First-principles data

Crystal & Case & Theory & Remark & Result \\
\hline
Si–C bond cleavage by aqueous HF₂⁻ in the low-k organosilicate cluster model Si(OH)₃-CH₃ & associative pathway, 2 additional explicit waters, etchant concentration 1 mol/L & r2SCAN-D4/SMD//B3LYP-D4 & this method missed its lab check & ΔG‡ at 25 °C (maximum rise in G from the reactants or any prior minimum) 138.4 kJ mol⁻¹; log10 k (Eyring, per bond, k in s⁻¹, 25 °C, 1 M etchant) -11.5 \\
the aqueous cleavage of the Si-O bond of Si(CH3)(OH)2-OSiH3 (a cluster model of a low-k organosilicate) by HF2⁻ & 4 further explicit waters, etchant at 1 mol/L, an alternative to the lowest path found, associative path & PBE0-D3(BJ)/SMD//B3LYP-D4 & this method missed its lab check & ΔG‡ at 25 °C (maximum rise in G from the reactants or any prior minimum) 59.8 kJ mol⁻¹ \\